Computed values

compound, space group, system, functional, remark, result
"thermal ALD of HfSi on Si-terminated HfSi(210) (axes b < c < a) from HfCp2Cl2, then SiH3N(CH3)2", -, "doses: 10 Pa for 2 s then 100 Pa for 10 s, with 5 s purges", a mean-field microkinetic model on RPBE//rev-vdW-DF2 (worse than guessing on published processes), "this model missed its lab check; the model has no sink for the precursor's carbon, so any that stays limits growth; no growth of HfSi; that may be false, as this functional puts deposition too far uphill", net areal density of Hf atoms added per cycle at 200 °C 0.00 atoms/nm²; net areal density of Si atoms added per cycle at 200 °C 0.00 atoms/nm²
"hydroxylated anatase TiO2(001), with 4.7 terminal OH per nm²", -, "surface Ti atom (bonded to 5 O, and to F of the adsorbate; 1.7 Å below the adsorbate-free surface's top heavy atom; one of 2 alike) beside intact adsorbed SiF4, coverage 0.78 per nm²", r2SCAN on r2SCAN+rVV10 geometries, the real surface's full reconstruction is left out, "atoms-in-molecules (AIM) charge on Ti in the ground state 2.33 e; Q_Bader of Ti (final state, incl. core-hole charge) 2.14 e; range (max − min) of Ti 2p3/2 shifts over like atoms in the initial-state approximation 0.14 eV"
"Si₃H₈(ads) → SiH₃SiH₂SiH₂(ads) + H(ads) on TaSi₂(10-12) (Si termination, I precoverage 6.5 nm⁻²)", -, surface cell area 1.53 nm², harmonic transition-state theory on optB88-vdW//rev-vdW-DF2, "the same calculation in rev-vdW-DF2 missed its lab check on clean surfaces' barriers; the surface itself rearranges; the search may have missed a lower arrangement of the layer; the barrier may be far too high, as the top wasn't joined to the reactant; no saddle, as the path falls straight to the products; further bonds break past the saddle", "log10 of the reactive sticking coefficient at 300 °C, neglecting site blocking by the layer -19.5"
monoclinic HfO₂, "P2₁/c, No. 14", "sulfur incorporated on the oxygen sublattice next to strontium incorporated on the hafnium sublattice, charge +1, spin 1/2, on the O site with 3 Hf at a mean 2.08 Å, about C1 symmetry, nucleus: O with 1 S at 1.66 Å, 2 Hf at 2.19 to 2.25 Å and 1 Sr at 2.46 Å, 1.66 Å from the atom with the most spin", PBEsol on HSE06 geometries, this charge is never the stable one, isotropic ¹⁷O hyperfine constant A_iso -19.7 MHz; ¹⁷O dipolar hyperfine coupling T (A∥ = a_iso + 2T) -22.4 MHz; ¹⁷O quadrupole coupling constant -7.16 MHz; net spin within the atom's Voronoi cell 0.136 electrons
reaction H2* + Cl* → HCl* + H* on Ru/Si-terminated CsCl-type RuSi(110) precovered with 8.2 Cl per nm², -, surface cell area 0.97 nm², harmonic transition-state theory on r2SCAN+rVV10//rev-vdW-DF2, "the same calculation in rev-vdW-DF2 missed its lab check on clean surfaces' barriers; the layer rearranges into a higher form than its reference, and a lower one may exist; the surface itself rearranges; the layer has a lower arrangement that the search missed; the search may have missed a lower arrangement of the layer", "common logarithm of the rate constant of the forward reaction in s⁻¹ per site, at 200 °C and unit coverages 1.8; common logarithm of the rate constant of the forward reaction in s⁻¹ per site, at 300 °C and unit coverages 3.7; common logarithm of the rate constant of the forward reaction in s⁻¹ per site, at 400 °C and unit coverages 5.1"
hexagonal La₂O₃, "P-3m1, No. 164", "fluorine incorporated on the oxygen sublattice next to zirconium incorporated on the lanthanum sublattice, charge -1, spin 1/2, on the O site with 6 La at a mean 2.73 Å, about C1 symmetry, nucleus: La with 7 O at 2.40 to 3.01 Å, 3.74 Å from the atom with the most spin", r2SCAN on HSE06 geometries, the cell is far too small for this state; the isotropic part lacks core polarization, ¹³⁹La isotropic hyperfine coupling constant 23.1 MHz; anisotropic ¹³⁹La hyperfine coupling constant b (A∥ = a + 2b) 8.24 MHz
hexagonal VN, "P-6m2, No. 187", "tin diffusion by exchange with a vacancy, substitutional on the N site, paired with V_N", PBEsol on r2SCAN geometries, the same calculation in r2SCAN missed its lab check; a structure wasn't relaxed in its final electronic state; an upper bound, extrinsic diffusion activation energy (fixed vacancy concentration) 2.92 eV
OH adsorbed on I-precovered Mo(110) with 6.2 I atoms per nm², -, surface cell area 1.12 nm², rev-vdW-DF2, -, sum of net atomic Bader charges over the adsorbate -0.63 e; change in work function due to adsorption -0.13 eV; highest harmonic vibrational frequency of the adsorbate 3581 1/cm
a-InGaZnO₄ obtained at a quenching rate of 3 K ps⁻¹, -, "O atom (bonded to 2 Ga and 1 Zn; 2.69 Å from the defect) at an O vacancy holding one H (charge -1; as H on metal; the missing O was bonded to 1 In, 1 Ga and 1 Zn; nearest metals Ga at 1.6 Å, In at 1.9 Å, Zn at 1.9 Å, Ga at 3.2 Å and In at 3.5 Å)", r2SCAN meta-GGA, "not checked against measurements; a learned potential made the glass; metals trap two of the electrons, and in HSE06 such forms are almost never as stable as charge +1; includes a lasting rearrangement of the glass; without the cell's charged background, about 0.2 eV higher per unit of positive charge; with the core hole its sign may differ", "initial-state O 1s core-level binding energy shift relative to the O average in the defect-free film 0.65 eV; O 1s BE shift (initial state only, same atom, defective minus pristine) -0.14 eV"
ordered Hf₀.₅Zr₀.₅O₂, "Pc, No. 7", "silicon incorporated on the hafnium sublattice next to an interstitial hydrogen atom, polar orthorhombic phase, Hf and Zr in alternate (001) planes, charge 0, spin 1/2, about C1 symmetry, nucleus: Si with 3 O at 1.64 to 1.66 Å, part of the defect and with the most spin", HSE06 hybrid DFT, this charge is never the stable one; the isotropic part lacks core polarization, ²⁹Si isotropic hyperfine coupling constant -1087 MHz; ²⁹Si anisotropic HFCC A_aniso (A∥ = A_iso + 2A_aniso) -56.5 MHz
TiSi₂O₆ glass, -, "one H2O molecule, energetically preferred site in one glass model, centered 2.46 Å from the nearest atom of the unperturbed network, closest approach H–O at 2.10 Å, guest at rest", r2SCAN+rVV10, a learned potential made the glass; bonds of the glass change, total Bader charge of the molecule 0.05 e; r_max (longest bond in the molecule) 0.974 angstrom; maximum atomic displacement of the glass 0.83 angstrom; strain energy of the glass network 0.45 eV
amorphous 1:1:4 indium-gallium-zinc oxide, -, O atom (of those within 4 Å) whose 1s level changes most at an O vacancy (charge +2), HSE06 ΔSCF on r2SCAN geometries, "not checked against measurements; a learned potential made the glass; without the cell's charged background, about 0.2 eV higher per unit of positive charge; some sites include a lasting rearrangement of the glass", "average O 1s binding energy shift of 24 sites with respect to the O average in the defect-free film 0.41 eV; lowest O 1s core-level shift among 24 sites, relative to the mean O 1s binding energy of the defect-free film -0.74 eV; O 1s core-level binding energy shift relative to the O average in the defect-free film (maximum over 24 sites) 1.33 eV; chemical shift of the O 1s binding energy with respect to its average in the defect-free film, averaged over the 4 O atoms bound to 1 Ga and 3 Zn 0.65 eV; mean O 1s core-level binding-energy shift over the 5 sites bonded to 1 In, 1 Ga and 1 Zn (relative to the O mean in the defect-free film) 0.23 eV; ΔE_B(O 1s) relative to the O average in the defect-free film (mean of the 4 sites coordinated to 4 Zn) 0.34 eV"